Computed values

* amorphous TiO2 with 4.1 OH per nm², MoCl5 adsorbed on a full inhibitor layer of ethanol (bound by EtOH + OH* → C2H5O* + H2O; 4.1 per nm²), 1.46 nm² cell: r2SCAN+rVV10 (remark: one patch of a glass that a learned potential made) shortest distance from the molecule's Cl to the surface's Ti 2.58 Å
* pristine C54-TiSi2(001), MoO2Cl2 adsorbed on a full inhibitor layer of butanal (bound by butanal → C4H7O* + H*; 3.8 per nm²), lateral cell area: 1.57 nm²: r2SCAN+rVV10 (remark: the reference layer relaxed to a lower form; the slab has a lower form) shortest distance from the molecule's Cl to the surface's Ti 2.64 Å, shortest distance from the molecule's Mo to the surface's Si 2.65 Å, shortest distance from the molecule's O to the surface's Ti 1.82 Å, height of the precursor's Mo above the undisturbed layer's top heavy atom -2.7 Å, net Bader charge of the adsorbed molecule -1.03 e